We ran DFT (r2SCAN) on Cu4Al2InBS8 (space group C2) (-1% biaxial strain in the (001) plane) and found that its conduction-band effective mass is 0.30 m₀.